Computed values

formula; symmetry; case; functional; remark; result; observed
m-hafnium(IV) oxide; -; under biaxial strain of -1% in the (010) plane; HLE17; -; calculated band-gap energy 4.4 eV; unstrained HfO2 (monoclinic, P21/c): band gap 5.7 eV
Ca2MgPAs; No. 36; -; r2SCAN+D3(BJ); doubtful: it includes the strain energy of another functional's geometry; heat of formation -1.3 eV per atom; -
Hf3NbRh2; No. 123; -; rev-vdW-DF2; -; average DOS within approximately ±0.2 eV of the Fermi level 0.728 states/eV per atom; -
CaIrRh; No. 74; -; MACE-MPA-0 (machine-learned potential); -; "Voigt–Reuss–Hill shear modulus 56.27 GPa; Hill-averaged Young's modulus 148.6 GPa; Voigt-Reuss-Hill Poisson ratio ν_VRH 0.321; speed of sound (longitudinal, polycrystalline) 4.575 km/s; aggregate shear-wave velocity VS 2.350 km/s; θD from the mean sound velocity 297.9 K"; -
ScPtP; No. 216; -; MACE-MPA-0 (machine-learned potential); -; heat of formation -1.0 eV per atom; -
Y2Mn2CoNiGe4; C222; -; MACE-MPA-0 (machine-learned potential); -; bulk modulus 98 GPa; -
AgSc3As2Se2; No. 115; using the AgAl3As2Se2 cell parameters; HSE06 hybrid DFT; -; calculated lowest direct band-gap energy E_dir 1.648 eV; -
TaW2Mo; No. 71; -; r2SCAN+D3(BJ)-ATM+SOC; -; V/N 16 Å3/atom; -